Simulation summary

TPSS gives Hf6TiMoC6N2 (space group Imm2) (remark: doubtful: it includes the strain energy of another functional's geometry) an energy of mixing from Hf3MoC3N and Hf3TiC3N in the Amm2 structure of 0.494 meV/atom.